Simulation summary

* amorphous In-Zn oxide (In:Zn = 1:2), O atom (bonded to 2 In and 2 Zn; 2.78 Å from the defect) at interstitial H (charge +1; as a hydroxyl; nearest metals Zn at 2.5 Å, In at 2.6 Å, Zn at 2.6 Å, Zn at 2.6 Å and In at 3.0 Å): HSE06 on r2SCAN geometries (remark: such values missed their lab check; a learned potential made the glass; includes a lasting rearrangement of the glass) quadrupole coupling C_Q of ¹⁷O -2.54 MHz
* In-Ga-O in the amorphous phase (In:Ga at. ratio 1:5), O atom (bonded to 1 In and 2 Ga at 1.83 to 2.07 Å), defect-free, quenched sample 6: LAK on r2SCAN geometries (remark: such values missed their lab check; a learned potential made the glass) quadrupole coupling C_Q of ¹⁷O 4.22 MHz
* In-Ga-O in the amorphous phase (In:Ga at. ratio 1:1), O atom (bonded to 2 In and 2 Ga; 3.87 Å from the defect) at an O vacancy holding two H (charge 0; as two H on metals; the missing O was bonded to 3 In and 1 Ga; nearest metals In at 1.9 Å, In at 2.1 Å, Ga at 2.4 Å, In at 2.5 Å and In at 3.9 Å): r2SCAN meta-GGA (remark: such values missed their lab check; a learned potential made the glass; the sign means little, as η is near 1) quadrupole coupling C_Q of ¹⁷O -2.23 MHz, field-gradient asymmetry η 0.95
* a-InGaZnO (In:Ga:Zn = 1:3:6), O atom (bonded to 1 In, 2 Ga and 1 Zn; 3.32 Å from the defect) at an O vacancy (charge 0; the missing O was bonded to 2 Ga and 2 Zn; nearest metals Ga at 1.5 Å, Zn at 1.6 Å, Zn at 2.3 Å, Ga at 2.7 Å and Ga at 3.5 Å): LAK on r2SCAN geometries (remark: such values missed their lab check; a learned potential made the glass) quadrupole coupling C_Q of ¹⁷O -1.31 MHz
* In-Zn-O in the amorphous phase (In:Zn at. ratio 5:1), O atom (bonded to 3 In; to 4 In without the defect; 3.11 Å from the defect) at interstitial H (charge -1; as a hydroxyl; nearest metals Zn at 2.5 Å, In at 2.7 Å, In at 2.9 Å, In at 2.9 Å and In at 3.1 Å): r2SCAN meta-GGA (remark: such values missed their lab check; a learned potential made the glass; it may ionize in a larger cell; metals trap two of the electrons, and in HSE06 such forms are almost never as stable as charge +1; includes a lasting rearrangement of the glass) quadrupole coupling C_Q of ¹⁷O 3.27 MHz, field-gradient asymmetry η 0.19
* In-Zn-O in the amorphous phase (In:Zn at. ratio 1:3), O atom (bonded to 1 In and 3 Zn at 1.95 to 2.14 Å), defect-free, quenched sample 6: r2SCAN with semicore states (remark: such values missed their lab check; a learned potential made the glass) quadrupole coupling C_Q of ¹⁷O -2.45 MHz
* amorphous Ga-Zn oxide (Ga:Zn = 1:5), O atom (bonded to 1 Ga and 2 Zn; 2.85 Å from the defect) at interstitial H (charge -1; as H on metal; nearest metals Zn at 1.6 Å, Zn at 1.7 Å, Zn at 2.8 Å, Zn at 3.1 Å and Zn at 3.2 Å): HSE06 on r2SCAN geometries (remark: such values missed their lab check; a learned potential made the glass; usually not the lowest form at this charge; includes a lasting rearrangement of the glass) quadrupole coupling C_Q of ¹⁷O 3.73 MHz
* Ga-Zn-O in the amorphous phase (Ga:Zn at. ratio 2:1), O atom (bonded to 2 Ga and 1 Zn; 3.42 Å from the defect) at interstitial H (charge +1; as a hydroxyl; nearest metals Ga at 2.4 Å, Zn at 2.5 Å, Zn at 2.6 Å, Ga at 2.7 Å and Ga at 3.0 Å): HSE06 on r2SCAN geometries (remark: such values missed their lab check; a learned potential made the glass; includes a lasting rearrangement of the glass) quadrupole coupling C_Q of ¹⁷O 6.22 MHz
* a-InGaZnO (In:Ga:Zn = 2:1:3), O atom (bonded to 1 Ga and 2 Zn; 2.86 Å from the defect) at an O vacancy (charge +2; the missing O was bonded to 1 Ga and 3 Zn; nearest metals Zn at 2.3 Å, Zn at 2.4 Å, Zn at 2.6 Å, Ga at 3.0 Å and Zn at 3.4 Å): LAK on r2SCAN geometries (remark: such values missed their lab check; a learned potential made the glass) quadrupole coupling C_Q of ¹⁷O 3.14 MHz
* In-Zn-O in the amorphous phase (In:Zn at. ratio 2:1), O atom (bonded to 4 In; 3.32 Å from the defect) at interstitial H (charge +1; as a hydroxyl; nearest metals Zn at 2.4 Å, In at 2.6 Å, In at 2.8 Å, In at 2.9 Å and In at 3.0 Å): LAK on r2SCAN geometries (remark: such values missed their lab check; a learned potential made the glass; the structure isn't a minimum in HSE06) quadrupole coupling C_Q of ¹⁷O -3.45 MHz
* amorphous Ga2O3, O atom (bonded to 3 Ga; 3.70 Å from the defect) at interstitial H (charge -1; as H on metal; nearest metals Ga at 1.5 Å, Ga at 2.6 Å, Ga at 2.6 Å, Ga at 2.7 Å and Ga at 3.4 Å): LAK on r2SCAN geometries (remark: such values missed their lab check; a learned potential made the glass; usually not the lowest form at this charge) quadrupole coupling C_Q of ¹⁷O 4.24 MHz
* a-InGaZnO (In:Ga:Zn = 3:2:1), O atom (bonded to 2 In and 2 Ga; 2.80 Å from the defect) at interstitial H (charge -1; as a hydroxyl; nearest metals Ga at 2.5 Å, Ga at 2.6 Å, Ga at 2.6 Å, In at 2.8 Å and In at 2.8 Å): LAK on r2SCAN geometries (remark: such values missed their lab check; a learned potential made the glass; it may ionize in a larger cell; metals trap two of the electrons, and in HSE06 such forms are almost never as stable as charge +1; includes a lasting rearrangement of the glass) quadrupole coupling C_Q of ¹⁷O -2.16 MHz